Simulation summary

When Si_Al–Vac_N in AlN (charge -3, spin 1/2, about Cs symmetry, nucleus: N with 4 Al at 1.80 to 2.17 Å, 2.97 Å from the atom with the most spin) is calculated with r2SCAN on HSE06 geometries, the ¹⁴N quadrupole coupling constant e²qQ/h is -0.39 MHz and the Voronoi spin population of the atom is 0.031 electrons.